Crystal, Space group, Case, Method, Result
orthorhombic RuIr2Co, Pmmm, parallel spin configuration, DFT (r2SCAN), mean density of states in a window of roughly ±0.4 eV centred on EF 0.952 states/eV per atom; spin polarisation near the Fermi level -20.97 %; largest atomic spin magnetic moment 1.879 Bohr magnetons
monoclinic LaY5Bi6, C2/m, -, DFT-PBEsol, mean density of states in a window of roughly ±0.4 eV centred on EF 0.179 states/eV per atom
orthorhombic TiRuSi, Pnma, "biaxial ε∥ = -4.5%, (001) plane", mBEEF, mean density of states in a window of roughly ±0.4 eV centred on EF 0.433 states/eV per atom
triclinic C6H12AgN2O8, P-1, "biaxial ε∥ = -1.2%, (001) plane", r²SCAN+D3(BJ)-ATM, mean density of states in a window of roughly ±0.4 eV centred on EF 0.097 states/eV per atom
trigonal ordered Ta2V3Ge0.5Si0.5, P-3m1, "biaxial ε∥ = +2%, (0001) plane", SCAN, mean density of states in a window of roughly ±0.4 eV centred on EF 1.066 states/eV per atom
beta-tin Si, I41/amd, -, hybrid DFT (HSE06), mean density of states in a window of roughly ±0.4 eV centred on EF 0.293 states/eV per atom; relative total energy (P6/mmm phase taken as zero) -26.22 meV atom⁻¹
hexagonal Pd3Ni13, P-6m2, at p = 2.5 GPa, DFT (r2SCAN), mean density of states in a window of roughly ±0.4 eV centred on EF 1.142 states/eV per atom; spin polarisation near the Fermi level -75.39 %; largest atomic spin magnetic moment 0.862 Bohr magnetons
Mg2GdNi9, R-3m, -, TASK, mean density of states in a window of roughly ±0.4 eV centred on EF 0.817 states/eV per atom; largest atomic spin magnetic moment 6.742 Bohr magnetons
MnCo2Ni9, P4/mmm, -, DFT (r2SCAN), mean density of states in a window of roughly ±0.4 eV centred on EF 0.888 states/eV per atom; spin polarisation near the Fermi level -64.30 %; G_VRH 73.21 GPa; polycrystalline Young's modulus (Hill) 196.2 GPa; C11 235.3 GPa; C12 209.9 GPa
tetragonal Ni4S, I-42m, in the unit cell of Pd4S, mBEEF, mean density of states in a window of roughly ±0.4 eV centred on EF 0.919 states/eV per atom; spin polarisation near the Fermi level -81.93 %; largest atomic spin magnetic moment 0.588 Bohr magnetons
HfNbSnS6, P-31c, -, DFT (LDA), mean density of states in a window of roughly ±0.4 eV centred on EF 0.248 states/eV per atom
orthorhombic ordered InP0.375Sb0.625, C222, -, DFT (r2SCAN), mean density of states in a window of roughly ±0.4 eV centred on EF 0.402 states/eV per atom
Mn2Co3Zn, P-3m1, -, DFT-PBEsol, mean density of states in a window of roughly ±0.4 eV centred on EF 1.004 states/eV per atom; spin polarisation near the Fermi level 55.28 %; largest atomic spin magnetic moment 2.519 Bohr magnetons
HfNbMo2N4, P-3m1, -, DFT-PBEsol, mean density of states in a window of roughly ±0.4 eV centred on EF 0.493 states/eV per atom
Ir3Pt9Al4, Amm2, -, TASK, mean density of states in a window of roughly ±0.4 eV centred on EF 0.571 states/eV per atom
rhombohedral Nb7Pt, R-3m, -, DFT (r2SCAN), mean density of states in a window of roughly ±0.4 eV centred on EF 0.786 states/eV per atom
4Hc-TaSe2, -, "biaxial ε∥ = +1%, (0001) plane", rev-vdW-DF2, mean density of states in a window of roughly ±0.4 eV centred on EF 0.686 states/eV per atom; strain energy 2.778 meV atom⁻¹; ⟨σ∥⟩ (tension positive) 1.938 GPa
trigonal PtAg3Au3In5, P3m1, -, hybrid DFT (HSE06), mean density of states in a window of roughly ±0.4 eV centred on EF 0.327 states/eV per atom
orthorhombic HfTi2VO8, C222, "biaxial ε∥ = +0.8%, (100) plane", DFT-PBEsol, mean density of states in a window of roughly ±0.4 eV centred on EF 0.328 states/eV per atom; spin polarisation near the Fermi level 86.88 %; largest atomic spin magnetic moment 0.884 Bohr magnetons; strain energy 0.821 meV atom⁻¹; ⟨σ∥⟩ (tension positive) 1.602 GPa
trigonal Ti3IrCo2, P-3m1, "ε_[1-100] = +3%, uniaxial", DFT (r2SCAN), mean density of states in a window of roughly ±0.4 eV centred on EF 0.584 states/eV per atom; spin polarisation near the Fermi level 57.54 %; largest atomic spin magnetic moment 1.533 Bohr magnetons
LiZrNiIn, P4222, -, DFT-PBEsol, mean density of states in a window of roughly ±0.4 eV centred on EF 0.662 states/eV per atom; G_VRH 40.05 GPa; polycrystalline Young's modulus (Hill) 104.8 GPa; Γ-point frequency of the computational cell's topmost phonon branch 414.3 cm⁻¹; total energy with respect to the F-43m-ordered phase 243.4 meV atom⁻¹; VRH Poisson's ratio 0.309
tetragonal ordered Hf0.5Zr0.5Pt6In, I4/mmm, -, DFT (r2SCAN), mean density of states in a window of roughly ±0.4 eV centred on EF 0.466 states/eV per atom; G_VRH 85.43 GPa; polycrystalline Young's modulus (Hill) 228.0 GPa; C11 358.2 GPa; C12 141.7 GPa; C13 187.8 GPa
HfZrN2, C2/m, -1% biaxial strain in the (001) plane, DFT (r2SCAN), mean density of states in a window of roughly ±0.4 eV centred on EF 0.299 states/eV per atom; strain energy 3.988 meV atom⁻¹; ⟨σ∥⟩ (tension positive) -5.272 GPa
orthorhombic Au3AgIn3Bi2, C2221, in the unit cell of Au3AgIn3Sb2, BLYP, mean density of states in a window of roughly ±0.4 eV centred on EF 0.353 states/eV per atom
ScMnSi, Pnma, -, hybrid DFT (HSE06), mean density of states in a window of roughly ±0.4 eV centred on EF 0.514 states/eV per atom; largest atomic spin magnetic moment 3.611 Bohr magnetons
NbMoWReSe8, Pmm2, +0.75% biaxial strain in the (010) plane, HSE06+D3(BJ), mean density of states in a window of roughly ±0.4 eV centred on EF 0.264 states/eV per atom; strain energy 1.312 meV atom⁻¹; ⟨σ∥⟩ (tension positive) 1.543 GPa
Sn4Si3, R3m, -, vdW-DF2, mean density of states in a window of roughly ±0.4 eV centred on EF 0.106 states/eV per atom
TiMo2Si3C6, P3m1, -, SCAN+rVV10, mean density of states in a window of roughly ±0.4 eV centred on EF 0.305 states/eV per atom
FeAl5, P-62m, spins alternating (0001) planes, DFT (LDA), mean density of states in a window of roughly ±0.4 eV centred on EF 0.493 states/eV per atom; largest atomic spin magnetic moment 0.000 Bohr magnetons
cubic Hf4NiPd7Zn4, P-43m, -, hybrid DFT (HSE06), mean density of states in a window of roughly ±0.4 eV centred on EF 0.447 states/eV per atom
CaRuPb2O6, R3, R3 order with 43% unlike pairs, DFT-PBEsol, mean density of states in a window of roughly ±0.4 eV centred on EF 0.356 states/eV per atom; spin polarisation near the Fermi level 12.46 %; largest atomic spin magnetic moment 1.163 Bohr magnetons; configurational energy relative to the ordered R-3 structure containing 57% unlike pairs 37.41 meV atom⁻¹
cubic NiAg7, Fm-3m, -, DFT-PBEsol, mean density of states in a window of roughly ±0.4 eV centred on EF 0.385 states/eV per atom; G_VRH 40.17 GPa; polycrystalline Young's modulus (Hill) 109.1 GPa; Γ-point frequency of the computational cell's topmost phonon branch 203.5 cm⁻¹; VRH Poisson's ratio 0.358; polycrystalline longitudinal sound velocity 4.131 km/s